crystal; system; functional; remark; result
amorphous In-Ga-Zn oxide (In:Ga:Zn = 3:2:1); "O atom (bonded to 2 In and 2 Zn; to 3 In and 2 Zn without the defect; 3.13 Å from the defect) at interstitial H (charge -1; as a hydroxyl; nearest metals Ga at 2.3 Å, Zn at 2.5 Å, Ga at 2.6 Å, In at 2.8 Å and In at 2.8 Å)"; LAK on r2SCAN geometries; "such values missed their lab check; a learned potential made the glass; metals trap two of the electrons, and in HSE06 such forms are almost never as stable as charge +1; includes a lasting rearrangement of the glass"; NQCC C_Q for ¹⁷O 1.92 MHz
amorphous InGaZnO4; "O atom (of a hydroxyl; neighbours Ga at 2.02 Å (which has 5 O), Zn at 2.02 Å (5 O), Ga at 2.08 Å (5 O); H at 0.970 Å; 0.97 Å from the defect) at interstitial H (charge +1; as a hydroxyl; nearest metals Ga at 2.4 Å, Ga at 2.7 Å, Zn at 2.7 Å, Ga at 2.8 Å and Ga at 3.2 Å)"; HSE06 on r2SCAN geometries; "such values missed their lab check; a learned potential made the glass; includes a lasting rearrangement of the glass"; "NQCC C_Q for ¹⁷O -6.34 MHz; electric field gradient asymmetry parameter 0.10"
amorphous In-Ga-Zn-O (In:Ga:Zn = 3:1:2); O atom (bonded to 2 In and 1 Zn at 1.92 to 2.11 Å), defect-free, quenched sample 5; HSE06 on r2SCAN geometries; "such values missed their lab check; a learned potential made the glass"; NQCC C_Q for ¹⁷O 5.68 MHz
amorphous In₂O₃ (a-In₂O₃); O atom (bonded to 4 In at 2.16 to 2.44 Å), defect-free, quenched sample 3; DFT (r2SCAN); "such values missed their lab check; a learned potential made the glass"; "NQCC C_Q for ¹⁷O 2.87 MHz; electric field gradient asymmetry parameter 0.65"